B_Si in the film at the a-Ti0.50Si0.50/Si interface (sample 17, site 8, neighbors: 7 Ti, 3 Si)
functional: PET-MAD (a learned potential, unrelaxed)
segregation energy from the bulk: -0.886 eV